First-principles data

At the DFT (r2SCAN) level, monoclinic Rb2Li2PtO4 (C2/m) shows a V/N of 13.0 A^3/atom.
According to DFT-PBEsol, Ca2Ta2O7 (C2/m) has a calculated min. direct gap of 4.739 eV.